Computed values

Within DFT (r2SCAN), Sr6Ge2N in P21/c (remark: metallic, and in good metals electrons carry most of the heat) is found to have a B/G of 1.40, a longitudinal acoustic velocity of 3.60 km/s, a transverse elastic wave velocity vt of 2.18 km/s, an average sound velocity of 2.41 km/s, a Debye temperature TD of 225 K and a minimum lattice thermal conductivity κ_min of 0.44 W/mK. La2RuAg in P2/m was studied in DFT (r2SCAN) (remark: metallic, and in good metals electrons carry most of the heat), where its B/G equals 3.48, its longitudinal acoustic velocity equals 3.20 km/s, its transverse elastic wave velocity vt equals 1.46 km/s, its average sound velocity equals 1.64 km/s, its Debye temperature TD equals 167 K and its minimum lattice thermal conductivity κ_min equals 0.39 W/mK. HfZrSbAs in P63mc was studied in DFT (r2SCAN) (remark: metallic, and in good metals electrons carry most of the heat), where its B/G equals 1.82, its longitudinal acoustic velocity equals 4.80 km/s, its transverse elastic wave velocity vt equals 2.70 km/s, its average sound velocity equals 3.01 km/s, its Debye temperature TD equals 320 K and its minimum lattice thermal conductivity κ_min equals 0.72 W/mK. BaPtCuGa5 in Imm2 was studied in DFT (r2SCAN) (remark: metallic, and in good metals electrons carry most of the heat), where its B/G equals 1.81, its longitudinal acoustic velocity equals 3.90 km/s, its transverse elastic wave velocity vt equals 2.20 km/s, its average sound velocity equals 2.45 km/s, its Debye temperature TD equals 272 K and its minimum lattice thermal conductivity κ_min equals 0.64 W/mK. Within DFT (r2SCAN), ScTi5N4 in C2/m (remark: metallic, and in good metals electrons carry most of the heat) is found to have a B/G of 1.54, a longitudinal acoustic velocity of 8.89 km/s, a transverse elastic wave velocity vt of 5.24 km/s, an average sound velocity of 5.81 km/s, a Debye temperature TD of 763 K and a minimum lattice thermal conductivity κ_min of 2.1 W/mK. ScRuSbO6 in P42nm was studied in DFT (r2SCAN), where its B/G equals 2.17, its longitudinal acoustic velocity equals 7.74 km/s, its transverse elastic wave velocity vt equals 4.14 km/s, its average sound velocity equals 4.62 km/s, its Debye temperature TD equals 611 K and its minimum lattice thermal conductivity κ_min equals 1.8 W/mK. Within r2SCAN+U+rVV10, CrI3 in R-3 is found to have a B/G of 1.55, a longitudinal acoustic velocity of 2.48 km/s, a transverse elastic wave velocity vt of 1.46 km/s, an average sound velocity of 1.62 km/s, a Debye temperature TD of 148 K and a minimum lattice thermal conductivity κ_min of 0.28 W/mK. Within DFT (r2SCAN), Ca2Rh4GaGe3 in P-4m2 (remark: metallic, and in good metals electrons carry most of the heat) is found to have a B/G of 3.33, a longitudinal acoustic velocity of 4.94 km/s, a transverse elastic wave velocity vt of 2.29 km/s, an average sound velocity of 2.58 km/s, a Debye temperature TD of 294 K and a minimum lattice thermal conductivity κ_min of 0.78 W/mK. Within r2SCAN+U, quadruple perovskite CaCu3Fe4O12 in Im-3 (remark: metallic, and in good metals electrons carry most of the heat) is found to have a B/G of 2.09, a longitudinal acoustic velocity of 7.78 km/s, a transverse elastic wave velocity vt of 4.21 km/s, an average sound velocity of 4.69 km/s, a Debye temperature TD of 651 K and a minimum lattice thermal conductivity κ_min of 2.0 W/mK. Ca2Ag5Al5 in Pmmm was studied in DFT (r2SCAN) (remark: metallic, and in good metals electrons carry most of the heat), where its B/G equals 1.68, its longitudinal acoustic velocity equals 5.17 km/s, its transverse elastic wave velocity vt equals 2.98 km/s, its average sound velocity equals 3.31 km/s, its Debye temperature TD equals 367 K and its minimum lattice thermal conductivity κ_min equals 0.86 W/mK. Within DFT (r2SCAN), Ca3InN3 in Cmcm is found to have a B/G of 1.68, a longitudinal acoustic velocity of 6.05 km/s, a transverse elastic wave velocity vt of 3.48 km/s, an average sound velocity of 3.87 km/s, a Debye temperature TD of 447 K and a minimum lattice thermal conductivity κ_min of 1.1 W/mK. Nb2O3 in R-3 was studied in DFT (r2SCAN), where its B/G equals 2.19, its longitudinal acoustic velocity equals 6.62 km/s, its transverse elastic wave velocity vt equals 3.52 km/s, its average sound velocity equals 3.94 km/s, its Debye temperature TD equals 490 K and its minimum lattice thermal conductivity κ_min equals 1.3 W/mK.